Computed values

Within r2SCAN on HSE06 geometries, the Rh<sub>Ga</sub> defect in alpha-gallium nitride (charge +1, spin 1/2, about C1 symmetry, nucleus: Ga with 4 N at 1.94 to 1.99 Å, 3.24 Å from the atom with the most spin) is found to have a nuclear quadrupole coupling constant (NQCC) of gallium-69 of 11.9 MHz and a Voronoi spin population of the atom of 0.005 electrons.